Simulation summary

orthorhombic chromium(II) orthosilicate in No. 70 / SCAN (remark: in its own antiferromagnetic order) / net magnetic moment μ: 0.00 Bohr magnetons per atom
FeB-type MnB in Pnma / RPBE / net magnetic moment μ: 0.96 Bohr magnetons per atom; vs experimental value: saturation moment per atom 0.97 μB (0 K)
Fe2MnGa in Fm-3m / r2SCAN+D3 (remark: in its own antiferromagnetic order) / net magnetic moment μ: 0.00 Bohr magnetons per atom
L12 PtFe3 / r2SCANh / net magnetic moment μ: 2.42 Bohr magnetons per atom; vs experimental value: saturation moment per atom 2.2 μB (Cu3Au (L1_2) type, ordered, extrapolated to 0 K, magnetization)